Simulation summary

With rev-vdW-DF2, we obtain for a 3-atom Nb cluster on bare β-Si3N4(0001) (lowest form found, unreacted with the surface) (remark: the same calculation in r2SCAN+rVV10 missed its lab check; a much lower form may have been missed; rests on an intact structure that is metastable against reacting with the surface; the surface is metastable, as it has a lower form) an energy gain per atom on clustering of isolated adatoms (positive if clustering is favourable) of -0.37 eV.
With PBEsol, we obtain for a 3-atom Sn cluster on Si(100)-(2×1), with one H on each dimer atom (lowest form found, unreacted with the surface) (remark: the same calculation in r2SCAN+rVV10 missed its lab check; the intact adatom is only metastable; rests on an intact structure that is metastable against reacting with the surface; the heaped form may be barely stable, or a saddle) an energy gain per atom on clustering of isolated adatoms (positive if clustering is favourable) of 0.76 eV and an energy required to detach a single atom from the cluster onto the bare surface as an isolated adatom of 1.11 eV.
With rev-vdW-DF2, we obtain for a 3-atom Sb cluster on hydroxylated monoclinic HfO2(-111), with 2.3 terminal OH and 2.3 bridging OH per nm² (lowest form found, unreacted with the surface) (remark: the same calculation in r2SCAN+rVV10 missed its lab check) an energy gain per atom on clustering of isolated adatoms (positive if clustering is favourable) of 1.33 eV, an energy required to detach a single atom from the cluster onto the bare surface as an isolated adatom of 1.72 eV and an Eb = (E_slab + n E_atom − E_cluster/slab)/n of 2.28 eV.
Calculations on a 2-atom Sn cluster on TiN(111) terminated by a complete O layer at the positions of the next N layer (lowest form found, unreacted with the surface) with r²SCAN+rVV10 (remark: this method missed its lab check; an idealized termination) yield an energy gain per atom on clustering of isolated adatoms (positive if clustering is favourable) of -0.38 eV, an energy required to detach a single atom from the cluster onto the bare surface as an isolated adatom of -0.76 eV and an Eb = (E_slab + n E_atom − E_cluster/slab)/n of 2.60 eV.